Calculated properties

According to r2SCAN + dilute-defect thermodynamics, Mo3Al in Pm-3n (Mo-rich by 0.2 at.%) (remark: this method missed its lab check on diffusion in compounds; a lower path may exist) has an effective activation energy for divacancy-mediated diffusion at 300 °C (formation + migration) of 7.33 eV.
According to RPBE + dilute-defect thermodynamics, titanium disilicide in Fddd (0.2 at.% excess Si, axis setting a < b < c) (remark: the same calculation in r2SCAN missed its lab check on diffusion in compounds; a lower path may exist) has a Q_eff for a-axis diffusion via divacancies at 300 °C, E_f + Em of 4.68 eV.